Computed values

* tetragonal SrGaInS4 (P4/nbm): DFT-r2SCAN volume 25 Å3/atom
* Zr2SnS5Se (P3m1), at 2 GPa: r2SCAN+D3(BJ) (remark: without LO-TO splitting) highest optical phonon frequency at Γ 364 1/cm
* CdZn3Se2Te2 (Cm): DFT-PBEsol (remark: doubtful) static dielectric constant 11
* monoclinic MgCdZn2Se2S2 (C2): DFT-r2SCAN E_f -1.0 eV per atom